First-principles data

HSE06 run on ordered Hf₀.₅Zr₀.₅O₂ [Pc, monoclinic], Hf-site Ti neighboring H in an interstitial position, polar orthorhombic phase, Hf and Zr in alternate (001) planes, charge -2, spin 1/2, about C1 symmetry, nucleus: H with 1 Zr at 1.96 Å, 1 Hf at 1.98 Å and 2 O at 2.13 to 2.15 Å, part of the defect, 2.59 Å from the atom with the most spin finished: principal ¹H hyperfine value (smallest in size) = -6.29 MHz, principal ¹H hyperfine value (middle in size) = -6.79 MHz, principal ¹H hyperfine value (largest in size) = 8.20 MHz